vdW-DF-C09 run on trigonal Ru2FeLaSr2O9 (space group P-3m1, #164) (remark: doubtful: it includes the strain energy of another functional's geometry) finished: mixing enthalpy with respect to P-3m1 Sr2LaFe3O9 and P-3m1 Sr2LaRu3O9 = -13.74 meV per atom